Simulation summary

orthorhombic CO2 (carbon dioxide) (space group No. 62), external pressure of 1.5 GPa
functional: rev-vdW-DF2
direction-averaged hole mass m_h (harmonic mean): 3.444 m_0

rhombohedral LaInH6 (space group No. 166)
functional: WC
N(E) within ~0.2 eV of E_F: 0.134 states/eV per atom

3R graphite (carbon), uniaxially strained by +0.75% along [11-20]
functional: rev-vdW-DF2
E_strained − E_unstrained: 1.502 meV atom⁻¹
uniaxial stress (tension positive): 7.501 GPa

rhombohedral In5SbAlP7 (space group No. 160)
functional: PBEsol
remark: doubtful: the gap is so narrow that the bands may be crossed or inverted
calculated min. direct gap: 0.452 eV

Sb2S3, sheet, +1.6% uniaxial strain along a shortest lattice vector
functional: TPSS
EA: 4.2 eV

monoclinic indium orthoniobate, uniaxially strained by +1.6% along [100]
functional: DD-r2SCANH
calculated min. direct gap: 5.491 eV

tetragonal Co2Ti3Al3 (space group No. 123)
functional: PBEsol
formation energy per atom: -0.5 eV atom⁻¹

rhombohedral RhO2 (rhodium(IV) oxide) (space group No. 166), fixed CoO2 cell
functional: LDA
net magnetic moment μ: 0.1 μB per atom

W5TiN6 (space group P3m1)
functional: SCAN
remark: doubtful: it includes the strain energy of another functional's geometry
formation energy per atom: -0.3 eV atom⁻¹

triclinic C16H12N8Se2 (space group No. 2), external pressure of 4.5 GPa
functional: mBJ
remark: doubtful
direction-averaged hole mass m_h (harmonic mean): 3.364 m_0

monoclinic C7H3IN4 (space group No. 4), external pressure of 4.5 GPa
functional: optB86b-vdW
direction-averaged hole mass m_h (harmonic mean): 0.940 m_0

Nb4O5 (space group P42/nmc), +2.4% biaxial strain in the (100) plane, other dimensions held
functional: r2SCAN
N(E) within ~0.4 eV of E_F: 0.343 states/eV per atom
E_strained − E_unstrained: 21.99 meV atom⁻¹
average in-plane stress (σ_xx + σ_yy)/2 (tensile > 0): 12.15 GPa